Simulation summary

SCAN gives ZrPt6Ag (P4/mmm) (+1.2% biaxial strain in the (001) plane) a density of electronic states g(E) within roughly 0.2 eV on either side of the Fermi level of 0.853 states/eV per atom.
rSCAN predicts that tetragonal Ga2GeTe4 (#119) has a density of electronic states g(E) within roughly 0.2 eV on either side of the Fermi level of 0.564 states/eV per atom.
PBEsol+D3(BJ) gives trigonal InAlPBi (#156) a density of electronic states g(E) within roughly 0.2 eV on either side of the Fermi level of 0.289 states/eV per atom and a mean carrier speed at the Fermi energy of 3.898 10⁵ m/s.
DFT (PBEsol) predicts that orthorhombic WRu6 (#71) has a density of electronic states g(E) within roughly 0.2 eV on either side of the Fermi level of 0.974 states/eV per atom.
DFT-LDA gives tetragonal LaSb (#123) a density of electronic states g(E) within roughly 0.2 eV on either side of the Fermi level of 0.948 states/eV per atom and a mean carrier speed at the Fermi energy of 3.527 10⁵ m/s.
DFT (PBEsol) gives trigonal Mg2TaSe3 (#164) a density of electronic states g(E) within roughly 0.2 eV on either side of the Fermi level of 0.389 states/eV per atom, a VRH shear modulus G of 43.84 GPa, an aggregate Young's modulus Y (VRH) of 111.8 GPa, an elastic modulus C11 of 139.3 GPa, an elastic modulus C12 of 47.19 GPa and an elastic modulus C13 of 61.32 GPa.
DFT-LDA predicts that tetragonal NpAsS (#129) has a density of electronic states g(E) within roughly 0.2 eV on either side of the Fermi level of 1.794 states/eV per atom, a DOS spin polarization near EF of 86.85 % and a largest local spin magnetic moment μ_spin of 3.135 Bohr magnetons.
DFT (PBEsol) gives tetragonal ScHfMn4 (#123) a density of electronic states g(E) within roughly 0.2 eV on either side of the Fermi level of 1.273 states/eV per atom.
DFT (PBEsol) gives Ti3VRh4 (I4/mmm) a density of electronic states g(E) within roughly 0.2 eV on either side of the Fermi level of 1.157 states/eV per atom, a DOS spin polarization near EF of 5.94 %, a VRH shear modulus G of 68.30 GPa, an aggregate Young's modulus Y (VRH) of 185.2 GPa, an elastic modulus C11 of 323.5 GPa and an elastic modulus C12 of 125.5 GPa.
DFT (PBEsol) gives hexagonal PdPtFe6 (#187) (remark: doubtful: it relaxed to a cell whose proportions differ from the given one's by over 8%) a density of electronic states g(E) within roughly 0.2 eV on either side of the Fermi level of 1.610 states/eV per atom, a DOS spin polarization near EF of 59.53 % and a largest local spin magnetic moment μ_spin of 1.251 Bohr magnetons.
AM05 predicts that orthorhombic ordered Sc3Hf0.5Zr0.5 (#25) has a density of electronic states g(E) within roughly 0.2 eV on either side of the Fermi level of 1.743 states/eV per atom.
WC gives Ca2MnBiO6 (C2/m) a density of electronic states g(E) within roughly 0.2 eV on either side of the Fermi level of 0.277 states/eV per atom, a DOS spin polarization near EF of 25.80 % and a largest local spin magnetic moment μ_spin of 2.638 Bohr magnetons.
When unstrained FeGe (hexagonal, P6/mmm) is measured, the ordered moment is 1.7 μB (for Fe, neutron diffraction). DFT (r2SCAN) gives kagome FeGe ([11-20] axis strained uniaxially by +2.4%) a density of electronic states g(E) within roughly 0.2 eV on either side of the Fermi level of 0.519 states/eV per atom, a DOS spin polarization near EF of 0.90 % and a largest local spin magnetic moment μ_spin of 2.414 Bohr magnetons.
r2SCAN+rVV10 predicts that cubic La3HgO (#221) has a density of electronic states g(E) within roughly 0.2 eV on either side of the Fermi level of 0.656 states/eV per atom.
DFT-LDA gives orthorhombic MoCu5 (#65) (constrained to the MoNi5 lattice) a density of electronic states g(E) within roughly 0.2 eV on either side of the Fermi level of 0.924 states/eV per atom.
OFR2 gives Co2NiAgAl4 (Pmm2) (on the lattice of Co2NiCuAl4) a density of electronic states g(E) within roughly 0.2 eV on either side of the Fermi level of 0.422 states/eV per atom.